Crystal  Space group  Method  Mean Tl–neighbor distance (6 nearest neighbors) [Å]  Mean Bi–neighbor distance (6 nearest neighbors) [Å]
Ag3Tl2BiO6  C2/m, No. 12  r²SCAN  2.295  2.343